Computed values

According to DFT-HSE06, HfLiKO$_3$ in Cmcm, No. 63 has a calculated band gap of 5.81 eV.
According to DFT-r2SCAN, Mg2GaSn in P4/mmm has an energy of formation of -0.10 eV/atom.
According to DFT-r2SCAN, Ni$_2$Mg$_3$Y$_3$ in C2/m, No. 12 has a colour CIELAB (L*) of 79, a colour CIELAB (a*) of -2, a colour CIELAB (b*) of 0.00 and a colour CIELAB (C*) of 2.
According to r²SCAN+rVV10, C$_{16}$H$_{18}$OS in P$\bar{1}$, No. 2 has a mean Bader charge (C) of 0.02 e, a mean Bader charge (H) of 0.04 e, a mean Bader charge (O) of -1.20 e and a mean Bader charge (S) of 0.05 e.
At the DFT-r2SCAN level, Rb2K4Zn2O5 in C2/m shows a quadrupole coupling size (Zn) of 60.7 MHz and a highest NQR line (Zn) of 18.0 MHz.
According to DFT-r2SCAN, In$_2$PtRh$_3$Y$_2$ in P3m1, No. 156 has an energy of formation of -0.78 eV/atom.
At the DFT-r2SCAN level, LaScSi in P4/nmm shows an energy of formation of -0.70 eV/atom.
At the DFT-r2SCAN level, NpPb$_3$Li$_2$S$_6$ in C2/m, No. 12 shows a net moment of 0.00 μB/atom.
According to DFT-r2SCAN, AlCu$_2$Yb$_2$ in Immm, No. 71 has an electrons per atom (filled shells, Yb 5d) of 1.9, a band centre from the Fermi level (filled shells, Yb 5d) of -2.62 eV, an electrons per atom (filled shells, Yb 4f) of 13.7, a band centre from the Fermi level (filled shells, Yb 4f) of -0.35 eV, an electrons per atom (filled shells, Cu 3d) of 9.7 and a band centre from the Fermi level (filled shells, Cu 3d) of -3.34 eV.
According to DFT-r2SCAN, CaCuScTe2S in Cmcm has a quadrupole coupling size (Cu) of 7.00 MHz, a highest NQR line (Cu) of 3.54 MHz, a field gradient Vzz (Sc) of -0.64 ×10²¹ V/m², a field gradient's asymmetry (Sc) of 0.58, a quadrupole coupling size (Sc) of 3.39 MHz and a highest NQR line (Sc) of 0.700 MHz.
At the r²SCAN+rVV10 level, NpScRb$_2$Se$_4$ in P2/m, No. 10 shows a hole mass (along b) of 0.26 m_e.
According to DFT-r2SCAN, Co$_3$TiZr$_3$ in C2/m, No. 12 has a bulk modulus of 132 GPa.
At the r²SCAN+rVV10 level, C$_{22}$H$_{20}$N$_2$O$_8$ in P$\bar{1}$, No. 2 shows an elastic constant (C11) of 24.5 GPa, an elastic constant (C12) of 15.7 GPa, an elastic constant (C13) of 12.6 GPa, an elastic constant (C22) of 28.1 GPa, an elastic constant (C23) of 16.0 GPa and an elastic constant (C33) of 45.8 GPa.
According to DFT-r2SCAN, Cu$_4$PtMg in F$\bar{4}$3m, No. 216 has a colour CIELAB (L*) of 83, a colour CIELAB (a*) of -1, a colour CIELAB (b*) of 0.00 and a colour CIELAB (C*) of 1.
At the r²SCAN shifted to the HSE06 gap level, ZrNaCs$_2$OF$_5$ in I4mm, No. 107 shows a refractive index at long wavelengths of 1.57, an electronic permittivity of 2.47, a refractive index at 589 nm of 1.59, a birefringence at long wavelengths of 0.080, a birefringence at 589 nm of 0.086 and a Abbe number of 67.
According to DFT-r2SCAN, ReK$_2$O$_4$ in C2/m, No. 12 has a field gradient Vzz (Re) of 12.1 ×10²¹ V/m², a field gradient's asymmetry (Re) of 0.82, a quadrupole coupling size (Re) of 566 MHz and a highest NQR line (Re) of 154 MHz.